TiSi3O8 (No. 156), +2.4% uniaxial strain along [1-100]; DFT-PBEsol; mean transverse strain -0.838 %
cadmium zinc chloride Cd2ZnCl6 (No. 164), +4.5% uniaxial strain along [11-20]; r2SCAN+D3(BJ); mean transverse strain -1.496 %
In3Ga2P5 (R3m), +0.75% uniaxial strain along [11-20]; DFT-PBEsol; mean transverse strain -0.195 %
Cs2MgH2F2 (I4/mmm), +3% uniaxial strain along [001]; DFT-PBEsol; mean transverse strain -0.340 %
Zr2SSeTe2 (P3m1), +2% uniaxial strain along [1-100]; PBE+D3(BJ); mean transverse strain -0.686 %
ordered Sc0.5Ga0.5N (No. 123), +0.8% uniaxial strain along [110]; DFT-PBE; mean transverse strain -0.219 %
cesium manganese nickel iodide Cs2MnNiI6 (No. 164), -2.4% uniaxial strain along [1-100]; DFT-PBE; mean transverse strain 0.595 %
ordered ZnSe0.5S0.5 (No. 156), +2% uniaxial strain along [11-20]; DFT-PBEsol; mean transverse strain -0.594 %
Nb2Mo2SSe7 (No. 156), +1.6% uniaxial strain along [1-100]; PBE+D3(BJ); mean transverse strain -0.327 %
CoAl3 intermetallic (No. 221), -1.5% uniaxial strain along [111]; DFT-PBEsol (remark: doubtful); mean transverse strain 0.399 %
cobalt nickel silicide CoNiSi4 (No. 166), +0.75% uniaxial strain along [11-20]; DFT-PBE; mean transverse strain -0.210 %
In2AlGaSSe3 (P3m1), -1.6% uniaxial strain along [1-100]; PBE+D3(BJ); mean transverse strain 0.381 %
titanium vanadium chloride TiVCl6 (No. 162), -0.8% uniaxial strain along [0001]; PBE+D3(BJ); mean transverse strain 0.125 %
InGaMgO4 (R3m), +0.5% uniaxial strain along [0001]; DFT-PBEsol; mean transverse strain -0.148 %
indium gallium aluminum nitride InGaAlN3 (No. 156), +1.2% uniaxial strain along [11-20]; DFT-PBEsol; mean transverse strain -0.315 %
trigonal tellurium (No. 152), +1.5% uniaxial strain along [1-100]; DFT-PBEsol; mean transverse strain -0.389 %
TiSn2S2Se4 (No. 156), +2% uniaxial strain along [11-20]; PBE+D3(BJ); mean transverse strain -0.550 %
PbFCl-type SrFBr, -1% uniaxial strain along [110]; DFT-PBE; mean transverse strain 0.483 %
TiHfCN (R-3m), -2% uniaxial strain along [11-20]; DFT-PBEsol; mean transverse strain 0.445 %
ordered In1.5Al0.5O3 (No. 146), -0.75% uniaxial strain along [1-100]; DFT-PBEsol; mean transverse strain 0.257 %
ordered W0.375Mo0.625N (No. 12), -2% uniaxial strain along [001]; DFT-r2SCAN (remark: doubtful: the cell may not be fully relaxed); mean transverse strain 0.435 %
strontium ruthenium tin oxide Sr2RuSnO6 (No. 87), +1.6% uniaxial strain along [001]; DFT-PBE; mean transverse strain -0.542 %
ordered In0.5Ga0.5Sb (No. 156), -1% uniaxial strain along [11-20]; DFT-PBEsol; mean transverse strain 0.261 %
barium hafnium titanium selenide Ba2HfTiSe6 (No. 164), +1% uniaxial strain along [0001]; DFT-PBEsol; mean transverse strain -0.146 %